Calculations on Ba3ZrTi2O9 (Pmm2) (at 5 GPa) with GGA-PBEsol yield a volume per atom of 13.0 Å3/atom.
With mBJ, we obtain for LaLuAl2O6 (Pm) a calculated VBM–CBM gap of 3.78 eV.